Calculated properties

crystal & space group & functional & remark & ΔE$_f$ [eV atom⁻¹] \\
\hline
MgPb$_3$S$_2$Se$_2$ & Pmm2 & DFT (r2SCAN) & - & -0.84 \\
Sr$_2$CoCu & R3m & DFT (r2SCAN) & doubtful: the cell isn't fully relaxed & 0.16 \\
Ca$_2$BiI & R$\bar{3}$m & DFT (PBEsol) & - & -1.24 \\
NaAg$_3$Sr$_2$S$_4$ & Cm & DFT (LDA) & doubtful: it includes the strain energy of another functional's geometry & -1.12 \\
In$_3$P$_2$As & Cm & hybrid DFT (HSE06) & - & -0.34 \\
CaLaRu$_2$Sn$_2$ & P4mm & hybrid DFT (HSE06) & - & -0.58 \\
Sr$_4$P$_2$ClBr & P2/m & DFT (r2SCAN) & - & -1.91 \\
OsInO$_4$ & P2$_1$/c & DFT (PBEsol) & - & -1.25 \\
In$_4$NP$_3$ & Amm2 & r2SCAN+rVV10 & - & -0.18 \\
LiScAuIn & F-43m & AM05 & - & -0.63 \\
Ca2Ni & I4/mcm & PET-OMat-S (machine-learned potential) & - & -0.06 \\
HfTiSn$_2$C$_4$ & P3m1 & DFT (LDA) & - & 0.37 \\
Hg$_8$S$_6$SeTe & R3m & DFT (r2SCAN) & - & -0.21 \\
BaSrZn$_4$ & P6/mmm & SCAN & doubtful: it includes the strain energy of another functional's geometry & -0.24 \\
VWRhNi & Pmmm & hybrid DFT (HSE06) & - & -0.18 \\
AgLi$_4$NBr$_2$ & R$\bar{3}$m & hybrid DFT (HSE06) & - & -0.74 \\